Simulation summary

Formula, Space group, Theory, Number of electrons per f.u. not assigned to any atom
Mg14TiZn, "P-6m2, no. 187", r²SCAN, 0.35
AsIn2Y5, "I4/mcm, no. 140", r²SCAN, 0.25
Ti2NiZn2, P4/nmm, r²SCAN, 0.09
Ca6Ge2O, "Fm-3m, no. 225", r²SCAN, 0.98
Cu4Zr3, "I4/mmm, no. 139", r²SCAN, 0.29
Sc5Hf3, Pmm2, r²SCAN, 0.50
EuY3, "Imm2, no. 44", r²SCAN, 0.07
BiY4Zn, "F-43m, no. 216", r²SCAN, 0.25
Al8GeIr2, "C2/m, no. 12", r²SCAN, 0.53
MgSc, "P4/nmm, no. 129", r²SCAN, 0.28
Ca4SiN, Cmcm, r²SCAN+rVV10, 0.37
Ti8FeCu3, P4/mmm, r²SCAN, 0.59
AuPt2Y5, "I4/mcm, no. 140", r²SCAN, 0.10
Hf5Zr, P-62m, r²SCAN, 0.03
Mg11RhY, "C2/m, no. 12", r²SCAN, 3.98
Zr2Au3, P4/nmm, r²SCAN, 0.09